DFT results

## MoCoGa (I4mm)
r2SCAN meta-GGA results
Mo 4d projected DOS at the Fermi level (states/eV per Mo atom): 0.64
Co 3d projected DOS at the Fermi level (states/eV per Co atom): 0.47
Ga 4s projected DOS at the Fermi level (states/eV per Ga atom): 0.020
Ga 4p projected DOS at the Fermi level (states/eV per Ga atom): 0.14